First-principles data

When an interstitial O2 molecule in amorphous In-Ga oxide (In:Ga = 3:1) (at a site beside a void where it rests at charge 0 as a triplet O2 molecule, with O bonded to no metal, and O bonded to no metal, Fermi level at the conduction band minimum, against O2 gas) is calculated with HSE06 (relaxed in HSE06) (remark: a learned potential made the glass; not checked against measurements, and a related check on crystals missed; without dispersion; one site in one model), the E_f (q = 0) is 1.19 eV, the E_f (q = -1) is 0.58 eV and the E_f (q = -2) is 0.45 eV.